First-principles data

intermetallic Zn3Lu4Ga (P4/mmm, tetragonal) / PET-OMAD-S (machine-learned potential) / volume per atom: 20 Å³/atom
AlSiO3 (P-31m, trigonal), +2% uniaxial strain along [1-100] / DFT-r2SCAN / volume per atom: 11 Å³/atom